Computed values

molybdenum tribromide in R3̄c
functional: r2SCAN+U+rVV10
formation energy from the elements: -0.80 eV atom⁻¹
lab value: MoBr3 (phase not stated): formation enthalpy -0.7351 eV/atom (298.15 K, equilibrium measurements)

Zn2OS in P41212
functional: r2SCAN+rVV10
formation energy from the elements: -1.22 eV atom⁻¹

alpha-boron oxide in P3₁21
functional: r²SCAN
formation energy from the elements: -2.54 eV atom⁻¹
lab value: formation enthalpy -1273.5 kJ/mol, or -2.6398 eV/atom (hexagonal, 298 K)

Y₂TiO₃(O₂)₂ in Pnma
functional: r2SCAN+rVV10
formation energy from the elements: -2.99 eV atom⁻¹